First-principles data

According to DFT-PBEsol, Ni3Sb2PCl in C2 (-3% strain along [001], no Poisson relaxation) has an average nearest-neighbor distance ⟨dNN⟩ of 2.292 Å, a d_min(Ni–first shell) of 2.136 Å and a d_max from Ni to its first coordination shell of 2.302 Å.

At the DFT-PBE level, Ba4HgSnS6 in P-3m1 (in the unit cell of Pb4HgSnS6) shows an average nearest-neighbor distance ⟨dNN⟩ of 2.921 Å and a mean distance between the barium site and the 6 closest atoms of 3.025 Å.

At the DFT (LDA) level, ZrNbC in P2/m (in the unit cell of TaNbC) shows an average nearest-neighbor distance ⟨dNN⟩ of 2.160 Å and a mean distance between the zirconium site and the 3 closest atoms of 2.220 Å.

According to r2SCAN+rVV10, SnSeTe in P63mc (in the unit cell of MoSeTe) has an average nearest-neighbor distance ⟨dNN⟩ of 2.807 Å and a mean distance between the tin site and the 6 closest atoms of 2.882 Å.

At the DFT-PBE level, V2Al in P42/mnm (-3.6% (001) biaxial strain, out-of-plane dimension fixed) shows an average nearest-neighbor distance ⟨dNN⟩ of 2.431 Å, a d_min(Al–first shell) of 2.483 Å and a d_max from Al to its first coordination shell of 2.818 Å.

According to DFT-PBE, Ti5CN4 in R-3m (in the unit cell of Zr5CN4) has an average nearest-neighbor distance ⟨dNN⟩ of 2.284 Å and a mean distance between the titanium site and the 6 closest atoms of 2.311 Å.

According to DFT-PBE, a 2D sheet of ordered GaSe0.5S0.5 has an average nearest-neighbor distance ⟨dNN⟩ of 2.428 Å, a height difference Δz between the highest and lowest atoms of 4.730 Å, a lattice constant a of 3.720 Å and a mean distance between the gallium site and the 4 closest atoms of 2.439 Å.

At the DFT-PBEsol level, a sheet of GeSe (-2% biaxial strain in its plane) shows an average nearest-neighbor distance ⟨dNN⟩ of 2.508 Å, a height difference Δz between the highest and lowest atoms of 2.688 Å, a d_min(Ge–first shell) of 2.508 Å and a d_max from Ge to its first coordination shell of 2.660 Å.

At the DFT-r2SCAN level, Y2Sc2InGa2N7 in Imm2 (+2% (010) biaxial strain, out-of-plane dimension fixed) shows an average nearest-neighbor distance ⟨dNN⟩ of 2.244 Å, a d_min(In–first shell) of 2.290 Å and a d_max from In to its first coordination shell of 2.441 Å.

According to DFT-PBE, CsAu3O2 in P-3m1 (in the unit cell of CsAg3O2) has an average nearest-neighbor distance ⟨dNN⟩ of 2.343 Å and a mean distance between the gold site and the 2 closest atoms of 2.065 Å.

At the DFT-PBEsol level, tantalum monophosphide in I41md (sheared by +2.25% between the [100] and [001] axes) shows an average nearest-neighbor distance ⟨dNN⟩ of 2.502 Å, a d_min(P–first shell) of 2.493 Å and a d_max from P to its first coordination shell of 2.527 Å.

According to rev-vdW-DF2, PbInNH2 in P-6m2 (on the lattice of CaInNH2) has an average nearest-neighbor distance ⟨dNN⟩ of 2.236 Å and a mean distance between the lead site and the 6 closest atoms of 2.365 Å.

According to DFT-r2SCAN, LiCa3MgB3N6 in R-3m (+3.6% (0001) biaxial strain, out-of-plane dimension fixed) has an average nearest-neighbor distance ⟨dNN⟩ of 1.744 Å, a d_min(N–first shell) of 1.338 Å and a d_max from N to its first coordination shell of 1.338 Å.

According to DFT-PBEsol, BaPbSn2O6 in P4/mmm (sheared by +3.6% between the [110] and [001] axes) has an average nearest-neighbor distance ⟨dNN⟩ of 2.205 Å, a d_min(Pb–first shell) of 2.831 Å and a d_max from Pb to its first coordination shell of 2.931 Å.

At the DFT-PBEsol level, RuCoNiGe6 in Imm2 (in the unit cell of RuCoNiSi6) shows an average nearest-neighbor distance ⟨dNN⟩ of 2.324 Å and a first-shell ⟨d⟩ at the Ge site of 2.558 Å.

At the PBE+D3(BJ) level, GaSb3Se4Te2 in R3m (in the unit cell of ScSb3Se4Te2) shows an average nearest-neighbor distance ⟨dNN⟩ of 2.849 Å and a mean distance between the gallium site and the 6 closest atoms of 2.735 Å.